Computed values

r2SCAN on HSE06 geometries predicts that Li on C's site in C (space group Fd-3m) (charge 0, spin 3/2, about C3v symmetry, nucleus: C with 4 C at 1.48 to 1.55 Å, 1.48 Å from the atom with the most spin, mean of 3 alike) has an integrated spin magnetization in the atom's Voronoi volume of 0.005 electrons. HSE06-D3(BJ)//r2SCAN+rVV10 gives the etch step (*N)2SiF2 + HCl(g) → (*N)SiClF2 + *NH (HCl breaking the Si-N back bond; once the site has reacted with 1 HF) on amorphous Si3N4 with 4.3 NH2 and 4.3 NH per nm² (at the Si that starts bonded to F at 1.59, F at 1.60, N at 1.71 and N at 1.73 Å, whose 1.71 Å bond breaks, 1.16 nm² cell) (remark: not checked against measurements; a proton is already shared or passed in the adsorbed state; one patch of a glass that a learned potential made; one site of one small amorphous model; the surface is metastable, as it has a lower form) an E_ads of the reactant (negative if bound) of -1.01 eV. HSE06 on r2SCAN+rVV10 geometries gives tetragonal (P42/nmc) HfO2:Sc,H with Sc at a cation-site fraction of 3.12% and H at an anion-site fraction of 1.56% (zero stress, one Hf31ScO63H special quasirandom structure (SQS)) (remark: not checked against measurements) a theoretical band gap (counting any defect levels) of 6.0 eV. DFT (r2SCAN) predicts that an additional B atom in a-Ta4N5 (in one cell, at the highest saddle of the easiest endless path, with nearby atoms N 1.44, N 1.55, Ta 2.41, Ta 2.47, Ta 2.71 Å away, without zero-point energy) (remark: not checked against measurements; for H in metallic glasses such barriers are mostly above the measured ones; a learned potential made the glass) has an Ea for permeation per atom, referenced to α-rhombohedral B of 2.07 eV. DFT (r2SCAN) predicts that an O atom (bonded to 1 In and 2 Ga; 2.61 Å from the defect) at an O vacancy holding one H (charge -1; as H on metal; the missing O was bonded to 1 In and 2 Ga; nearest metals In at 1.8 Å, Ga at 1.8 Å, Ga at 2.4 Å, Ga at 3.2 Å and Ga at 3.3 Å) in amorphous In-Ga-Zn-O (In:Ga:Zn = 1:4:1) (remark: not checked against measurements; a learned potential made the glass; metals trap two of the electrons, and in HSE06 such forms are almost never as stable as charge +1; without the cell's charged background, about 0.2 eV higher per unit of positive charge; with the core hole its sign may differ) has an O 1s BE shift (initial state only) vs. mean O BE of the defect-free film of 0.12 eV and an initial-state O 1s core-level binding energy shift relative to the same atom in the defect-free structure of -0.19 eV. ωB97X-D3(BJ) gives the bimolecular gas-phase exchange Al(CH3)2Cl + SiF4 → Al(CH3)ClF + SiF3CH3 a ΔSr(T = 298 K, P = 1 bar) of 11.2 J/(mol K) and a ΣZPE(products) − ΣZPE(reactants) of 2.6 kJ mol⁻¹. r2SCAN on r2SCAN+rVV10 geometries predicts that a surface Ir atom (bonded to 9 Ir, and to C of the adsorbate; 1.2 Å below the adsorbate-free surface's top heavy atom; one of 2 alike) beside intact adsorbed C2H2 on Ir(111), with a quarter layer of O in fcc hollows (2×2) (coverage 0.98 per nm²) (remark: a bond of the surface opens) has a Bader charge on Ir in the ground state of 0.06 e, a final-state partial charge on Ir from Bader analysis, including the charge of the core hole of -0.11 e and a difference between the highest and lowest initial-state Ir 4f7/2 shifts of like atoms of 0.23 eV. RPBE on r2SCAN geometries gives Nb interstitial in a-Ti47N33O20 (seeded in the largest open-volume sites and relaxed, site-averaged) (remark: not checked against measurements; a learned potential made the glass; the glass settled further at some sites) a heat of solution relative to bulk Nb of 0.72 eV. DFT (r2SCAN) gives Rh interstitial in a-TeO2 (total cell charge +1, mean over cells of the lowest-energy site) (remark: a learned potential made the glass) an electrons lost by Rh according to Bader charge analysis of 0.78 e and a total magnetic moment of 0.0 μB. rev-vdW-DF2 predicts that HCO(ads) on Ru(0001) with an initial acetylacetonate coverage of 2.5 per nm² (1.59 nm² cell, acac: acetylacetonate) (remark: an adsorbed state may be short-lived) has a shortest adsorbate-to-substrate C–Ru bond distance of 1.98 Å, a shortest adsorbate-to-substrate O–Ru bond distance of 2.17 Å, a C-H bond length of the adsorbed species of 1.12 Å and a C-O bond length of the adsorbed species of 1.28 Å. r2SCAN+rVV10 predicts that the reaction Si2H6(g) → SiH3* + SiH3* (dissociative adsorption; SiH3 goes to the Ga atom and SiH3 to the As atom) at a threefold atom at the trench's edge and the dimer atom that it bears (bare Ga and bare As) on clean GaAs(001)(2×4)-β2 (A = 2.55 nm² per surface cell) (remark: not checked against measurements) has a reactant adsorption energy (negative if bound) of -0.59 eV and a reaction energy ΔE, separated reactants → product of -1.12 eV. HSE06-D3(BJ)//r2SCAN+rVV10 gives the reaction PH3(g) → PH2* + H* (dissociative adsorption; PH2 goes to the Ga atom and H to the Bi atom) at two bonded surface atoms (bare Ga and bare Bi) on GaAs(110) clean surface (A = 1.35 nm² per surface cell) (remark: not checked against measurements) a reactant adsorption energy (negative if bound) of -0.95 eV and a reaction energy ΔE, separated reactants → product of 0.00 eV. DD-PBE0 gives F_O in a-InGaZnO4 (O site with Ga–O = 1.91 Å and In–O = 2.14, 2.26, 2.33 Å before defect formation) (remark: a learned potential made the glass; not checked against measurements; one site in one model) a Fermi level, counted upwards from the conduction band minimum, at which the ion takes two electrons and parts into a neutral O vacancy and a distant ion (charge +1) of 0.65 eV. harmonic transition-state theory on rev-vdW-DF2 predicts that bond scission in Si3H8* yielding SiH3SiHSiH3* + H* on Si-terminated Mo3Si(110) after adsorption of an additional 8.9 Si atoms nm⁻² (in-plane cell area 1.35 nm²) (remark: this method missed its lab check on clean surfaces' barriers; the barrier may be too low, as DFT didn't follow the whole path) has a log₁₀ of the forward rate constant kf (s⁻¹) at 200 °C of 10.0, a log₁₀ of the forward rate constant kf (s⁻¹) at 300 °C of 10.3, a log₁₀ of the forward rate constant kf (s⁻¹) at 400 °C of 10.5, a lg(k_rev/s⁻¹) at 300 °C, site-normalised, unit coverages of 2.6 and a log10 of the reactive sticking coefficient at 300 °C of -1.1. HSE06-D3(BJ)//r2SCAN+rVV10 predicts that the reaction O-SiH2(NEt2)* + H2O → O-SiH2(OH)* + HNEt2 (co-reactant's ligand exchange; following O-H* + SiH2(NEt2)2 → O-SiH2(NEt2)* + HNEt2; the grafted Si is bonded to one O of the surface) on hydroxylated Al2O3(0001) of the α phase, with 15.3 bridging OH groups per nm² (in-plane supercell area of 1.37 nm²) has a lowest unoccupied eigenvalue of the final-state slab (E_vac = 0, any gas-phase product removed) of -0.90 eV. RPBE predicts that one adsorbed manganese atom at a step with a triangular microfacet (B type) on the (111) surface of palladium (remark: the same calculation in r2SCAN+rVV10 missed its lab check on metal adatoms; the slab's magnetism may be an artefact) has an adsorption energy at the step foot, relative to the free atom (negative = bound) of -3.734 eV. RPBE//rev-vdW-DF2 predicts that the elementary step CH3CH2I* → C2H5* + I* on CO-covered Rh(111) with 9.9 preadsorbed CO per nm² (in-plane cell area 1.01 nm²) (remark: not checked against measurements) has a ΔrE for separately adsorbed species of 0.53 eV. hybrid DFT (HSE06) predicts that an added F atom (bonded to 1 Si at 1.60 Å; 0.3 Å into the amorphous Si4O5N2 from the interface) at a Si dangling bond (backed by three Si, a model of the Pb1 centre) with added F (charge 0; 0.4 Å into the Si from the interface) in a stack of Si4O5N2/Si(001) (remark: one small model of the interface) has a q_F (IAO, ground state) of -0.53 e. DFT (r2SCAN) gives an O atom (bonded to 2 Ga and 1 Zn; 3.28 Å from the defect) at an O vacancy holding one H (charge +1; as H on metal; the missing O was bonded to 1 Ga and 3 Zn; nearest metals Ga at 1.8 Å, Zn at 2.1 Å, Zn at 2.6 Å, Zn at 2.8 Å and Ga at 3.2 Å) in non-crystalline Ga-Zn oxide of metal composition Ga:Zn = 1:5 (remark: not checked against measurements; a learned potential made the glass; without the cell's charged background, about 0.2 eV higher per unit of positive charge; with the core hole its sign may differ) an O 1s BE shift (initial state only) vs. mean O BE of the defect-free film of 0.38 eV and an initial-state O 1s core-level binding energy shift relative to the same atom in the defect-free structure of 0.08 eV. hybrid DFT (HSE06) predicts that Mo_i in 4H-silicon carbide (space group P63mc) (4H polytype, charge +1, spin 1/2, about C3v symmetry, nucleus: Si with 4 C at 1.88 to 1.89 Å, 3.67 Å from the atom with the most spin, mean of 3 alike) (remark: the isotropic part lacks core polarization) has an A_iso(²⁹Si) of -10.0 MHz and a ²⁹Si dipolar hyperfine coupling T (A∥ = a_iso + 2T) of -1.19 MHz. hybrid DFT (HSE06) predicts that interstitial O near the interface of SiO2 with Al0.25Ga0.75N of either polarity (2.4 Å into the Al0.25Ga0.75N from interface 2, the N face, (000-1), of Al0.25Ga0.75N against SiO2, bonded to 2 Al + 2 Ga at charge +2, bonded to 2 Al + 1 Ga at charge -2) (remark: one site in one model; includes a wider rearrangement of the stack; the defect moves or rebonds away from this site; this method missed its lab check; includes rebonding) has a ΔQ (+2/0) of 16.7 amu^½ Å. PBEsol on r2SCAN+rVV10 geometries predicts that a short-circuited Zr(0001)/ZrO2(001)/Zr(0001) capacitor with a polar Pca2_1 film (t = 8 cation layers, hcp Zr strained to film, monodomain, abrupt interfaces, P = 0 for cubic fluorite) (remark: not checked against measurements; the electrode is strained by up to 6.2%; an electrode reconstructed) has an out-of-plane electric field Ez inside the film (negative if antiparallel to P) of -0.8 MV/cm. RPBE on rescaled r2SCAN geometries gives I_i in tantalum nitride (TaN) (space group P-6m2) (lowest-energy site, kick-out configuration with I on the N site, I coordinated by 4 N and 6 Ta, host N displaced from lattice sites, I from HI releasing H2) (remark: not checked against measurements; the small cell strains the interstitial, raising its energy) a solution energy without ZPE correction of 15.44 eV and a solution energy E_sol with r²SCAN ZPE of 15.49 eV. DFT (PBEsol) predicts that a 5-atom Mg cluster on bare Si(100), with buckled dimers (p(2×2)) (lowest form found, unreacted with the surface) (remark: the same calculation in r2SCAN+rVV10 missed its lab check; may include a change of the surface itself; an atom lies within the surface; a cluster changed between flat and heaped in this method) has an Eb/n relative to isolated adatoms (positive = attractive) of 0.11 eV and a ΔE for detaching one adatom to infinite separation on the surface of 0.01 eV. r2SCAN with HSE06 band edges gives Li_In in InAlP2 (space group P-4m2) (under the most favourable growth conditions for the dopant, Δμ_Li = -1.19 eV and Δμ_In = -0.64 eV relative to the elemental phases) (remark: not checked against measurements) a ΔEf(q = -2) with the Fermi energy at the VBM of 3.67 eV and an E_form (EF at midgap) of 1.41 eV. HISS predicts that a Si dangling bond with two Ge back bonds and one O back bond near the interface between a HfO2/SiO2 stack and Si0.75Ge0.25(001) strained to the Si lattice constant (0.4 Å into the Si0.75Ge0.25 from interface 4, the lower (001) face of Si0.75Ge0.25 against SiO2, total charge 0, reaction: Si-H + H2S → Si-SH + H2) (remark: one path at one site in one model; not checked against measurements) has an energy of the reaction's starting structure, taking the isolated uncharged passivated site plus H2S in vacuum as zero of -0.35 eV. LAK on r2SCAN geometries predicts that an O atom (bonded to 3 In and 1 Ga; 3.87 Å from the defect) at an O vacancy (charge +2; the missing O was bonded to 2 In, 1 Ga and 1 Zn; nearest metals In at 2.0 Å, Ga at 2.1 Å, In at 2.6 Å, Zn at 2.8 Å and Zn at 3.2 Å) in amorphous In-Ga-Zn-O (In:Ga:Zn = 3:1:2) (remark: such values missed their lab check; a learned potential made the glass; includes a lasting rearrangement of the glass; the sign means little, as η is near 1) has a ¹⁷O quadrupolar coupling constant C_Q of 2.97 MHz. r2SCAN+rVV10//rev-vdW-DF2 gives SiH2CH3/NbSi2(10-12) (Si termination, CH3 precoverage 7.8 nm⁻²) (in-plane cell area 1.53 nm²) (remark: the same calculation in rev-vdW-DF2 missed its lab check on clean surfaces; the surface itself rearranges; the layer rearranges into a higher form than its reference, and a lower one may exist; an adsorbed state may be short-lived; may include a further rebuilding of the surface) a formation energy (gas-phase references: CH4, SiH4, H2) of 0.40 eV and a shift in adsorption energy vs. the clean surface (positive if weaker) of 1.29 eV. HSE06 on r2SCAN geometries gives an O atom (bonded to 2 Ga and 1 Zn; 3.80 Å from the defect) at an O vacancy (charge +2; the missing O was bonded to 2 Ga and 1 Zn; nearest metals Ga at 1.9 Å, Zn at 2.3 Å, Ga at 2.6 Å, Zn at 3.2 Å and Zn at 3.2 Å) in amorphous In-Ga-Zn-O (In:Ga:Zn = 1:2:1) (remark: such values missed their lab check; a learned potential made the glass) a ¹⁷O quadrupolar coupling constant C_Q of 4.76 MHz. hybrid DFT (HSE06) gives gallium on the silicon site near the interface of Si3N4 on polar-face Al0.25Ga0.75N (amorphous Si3N4 on Al0.25Ga0.75N(0001) (metal polarity), interface 1, 1.7 Å into the Si3N4, N coordination 4) (remark: one site in one model; the glass itself may hold the carrier; involves a charge at which the stack's own anions bond to each other; this method missed its lab check) an Et − Ev (+1/0), Al0.25Ga0.75N of 0.70 eV, a CTL (+1/0) depth below the Al0.25Ga0.75N CBM of 3.02 eV, a (+1/0) charge transition level above the a-Si3N4 VBM of 0.03 eV and a trap depth below the conduction band of amorphous Si3N4, +1/0 transition of 4.41 eV. DFT (r2SCAN) predicts that an O atom (bonded to 3 Ga; 3.63 Å from the defect) at an O vacancy (charge +2; the missing O was bonded to 2 Ga and 1 Zn; nearest metals Zn at 2.2 Å, Ga at 2.9 Å, Ga at 3.4 Å, Ga at 3.4 Å and Zn at 3.4 Å) in non-crystalline Ga-Zn oxide of metal composition Ga:Zn = 2:1 (remark: such values missed their lab check; a learned potential made the glass; includes a lasting rearrangement of the glass) has a ¹⁷O quadrupolar coupling constant C_Q of 5.96 MHz and an asymmetry parameter of the nuclear quadrupole interaction of 0.42. HSE06 on r2SCAN geometries predicts that an In atom (bonded to 6 O; 3.26 Å from the defect) at interstitial H (charge -1; as H on metal; nearest metals Zn at 1.6 Å, In at 1.8 Å, Zn at 2.4 Å, Zn at 2.9 Å and Zn at 3.1 Å) in amorphous In-Zn oxide (In:Zn = 1:2) (remark: such values missed their lab check, which had only other elements; a learned potential made the glass; usually not the lowest form at this charge; the sign means little, as η is near 1) has a quadrupole coupling constant C_Q of ¹¹⁵In of 170 MHz.